{"formula": "Mg3S4TeZn2", "sg": "P1", "xc": "OFR2", "remark": "doubtful: it includes the strain energy of another functional's geometry", "Zn5S4Te–Mg5S4Te mixing energy (I-4 endmembers as reference) [meV per atom]": 18.75}